Simulation summary

Calculations on orthorhombic Al₄PtCa (Cmcm) with PET-OMAD-S (machine-learned potential) yield a formation enthalpy of -0.61 eV atom⁻¹.
With revPBE0, we obtain for a Zr_Y center in cubic OsYBa₂O₆ (Fm-3m) (1 in every 4 substituted) (remark: not the ground state; doubtful) a M_tot per cell of 1 μ_B.
Calculations on the (11-20) surface of Ba2Pt (R-3m) (6.8 Å film) with TM yield a work function φ of 2.39 eV.
Calculations on a sheet of Ti2ZrMoSe8 (C2/m) (2 layers) with r²SCAN+rVV10 yield an average nearest-neighbour interatomic distance of 2.567 Å, a vertical height h between the lowest and highest atoms of 9.330 Å and an average layer-to-layer distance of 6.168 Å.
With PET-OMAD-S (machine-learned potential), we obtain for a neutral Alᵢ center in monoclinic Al₂In₃NP₄ (Cm) (30-atom simulation cell, with respect to the elemental phases) an E_form of 0.43 eV.
With DFT (LDA), we obtain for tetragonal VZrGe(001) (I4/mmm) (7.2 Å slab) a D(E) averaged from about 0.2 eV below to about 0.2 eV above E_F of 0.863 states/eV per atom.
With DFT (r2SCAN), we obtain for a neutral Va_O center (site 4 of 4) in tetragonal V₅Ba₂O₉ (P4/mmm) (calculated in a cell of 32 atoms) (remark: doubtful) a D(E) averaged from about 0.4 eV below to about 0.4 eV above E_F of 0.388 states/eV per atom, a degree of spin polarisation around E_F of 53.09 %, a M_tot per cell of 5.249 μ_B and a maximum local spin moment of 1.095 μ_B.
With hybrid DFT (HSE06), we obtain for orthorhombic Ga₂In₃PSb₄(100) (Imm2) (6.6 Å slab) a computed lowest direct bandgap of 0.777 eV.
Calculations on a two-dimensional structure of monoclinic MnCaCl₆ (C2) (2-layer slab) with DFT (r2SCAN) yield a maximum local spin moment of 2.994 μ_B.
With vdW-DF3-opt1, we obtain for a Te_Zr center in monoclinic zirconium trisulphide (P2₁/m) (1 in every 8 substituted) an energy of substitution of 6.09 eV.
Calculations on monoclinic Ta₂HfSe₆ (C2/m) with DFT (r2SCAN) yield a D(E) averaged from about 0.2 eV below to about 0.2 eV above E_F of 0.482 states/eV per atom.
With BLYP, we obtain for monoclinic Nb₃Ta₃Hf₂C₈ (C2/m) (remark: doubtful: it includes the strain energy of another functional's geometry) a formation enthalpy of -0.78 eV atom⁻¹.
With DFT-PBEsol, we obtain for a Sn_Sb center in rhombohedral Ti₆CSb (R-3) (1 in every 4 substituted) a D(E) averaged from about 0.4 eV below to about 0.4 eV above E_F of 0.885 states/eV per atom.
Calculations on a (100) thin film of Au₃Mn (~8 Å thick, outermost Au replaced by Ag) with DFT-PBEsol yield a net magnetic moment μ of 1.06 μB/atom.
Calculations on a neutral Va_Mg center (11-fold site) in hexagonal Ag₄Mg₆Ba (P-6m2) (calculated in a cell of 33 atoms) with DFT (r2SCAN) yield an average nearest-neighbor outward relaxation at the defect site of -0.004 Å and a maximum change in position of a host atom of 0.117 Å.
With optB88-vdW, we obtain for tetragonal VMg₄O₅(001) (I4/m) (8.5 Å slab) (remark: not the ground state) a maximum local spin moment of 2.695 μ_B.
With mBEEF, we obtain for In substituting for Ag in FePd9Ag2 (P4/mmm) (1 in 4) (remark: doubtful: it includes the strain energy of another functional's geometry) an energy of substitution of -1.72 eV.
With DFT-PBEsol, we obtain for a substitutional vanadium impurity at the Ti site in cubic AuCo₄Ti (F-43m) (1 in every 4 substituted) (remark: doubtful: two programs disagree under PBEsol) a M_tot per cell of 18.81 μ_B.
With SG4, we obtain for a (001) film of LaIr4Ge6 (about 9 Å thick (on the ordered crystal's own axes)) a work function φ of 4.59 eV.
Calculations on NiAs-type ScTe (P63/mmc) with HISS yield a D(E) averaged from about 0.4 eV below to about 0.4 eV above E_F of 0.447 states/eV per atom.
Calculations on tetragonal PdIrGe(100) (P4/nmm) (9.6 Å slab) with DFT (r2SCAN) yield an average nearest-neighbour interatomic distance of 2.440 Å, a slab thickness between the outermost nuclei of 8.003 Å and a separation of the closest pair of atoms of 2.382 Å.
Calculations on a Ge_C center (site 1 of 8) in monoclinic NbSi₃C₄ (Pm) (1 in every 16 substituted) with DFT (r2SCAN) yield an energy of substitution of 3.61 eV.
Calculations on RuCo5Cu2 (P-6m2) with DFT (LDA) (remark: doubtful: it includes the strain energy of another functional's geometry) yield a formation enthalpy of 0.16 eV atom⁻¹.
With hybrid DFT (HSE06), we obtain for a Cu_Zn center (site 4 of 5) in monoclinic Zn₅Mg₃S₅Se₃ (Pm) (1 in every 10 substituted) (remark: doubtful: a missing or small moment may come from starting with too little spin, or none) a computed widest DOS gap near the Fermi level E_F of 2.480 eV, a computed energy gap between occupied and unoccupied states of 0.000 eV, a M_tot per cell of 0.000 μ_B and a maximum local spin moment of 0.000 μ_B.